DFT results

a Ga vacancy near the interface of Al2SiO5 on GaN(0001), 4.1 Å into the GaN from interface 2, the N face, (000-1), of GaN against Al2SiO5, at a site bonded to 4 N / HISS (remark: one site in one model; a metastable level in HSE06; the defect moves or rebonds away from this site; not converged with the cell's size; the same calculation in HSE06 missed its lab check) / E$_{t}$ − E$_{v}$ (+3/+1), GaN: 1.24 eV / E$_{t}$ − E$_{v}$ (+2/+1), GaN: 1.25 eV
Si on Ga's site with added H near the interface of pseudomorphic Al0.25Ga0.75N on GaN(0001), 4.2 Å into the Al0.25Ga0.75N from interface 1, the Ga face, (0001), of GaN against Al0.25Ga0.75N / HISS (remark: one site in one model; the passivant doesn't stay bonded at the defect; its depth differs with its charge; the same calculation in HSE06 missed its lab check) / E$_{t}$ − E$_{v}$ (+2/0), GaN: 2.92 eV
Ga vacancy-H complex in the near-interface region of SiO$_{2}$ on polar faces of GaN, distance from interface 1 3.3 Å, within GaN, (0001) Ga-face in contact with SiO$_{2}$ / HISS (remark: one site in one model; a metastable level in HSE06; the defect moves or rebonds away from this site; an unsure charge correction; the same calculation in HSE06 missed its lab check) / E$_{t}$ − E$_{v}$ (+4/+3), GaN: 0.78 eV
As_Si substituent at a Si dangling-bond site with three N back-bonds near the Si$_{3}$N$_{4}$/polar-GaN interfaces, N-face (000-1) GaN/a-Si$_{3}$N$_{4}$ interface 2, 1.0 Å into the Si$_{3}$N$_{4}$ / TASK (remark: one site in one model; a metastable level in HSE06; the same calculation in HSE06 missed its lab check) / E$_{t}$ − E$_{v}$ (0/-1), GaN: 3.11 eV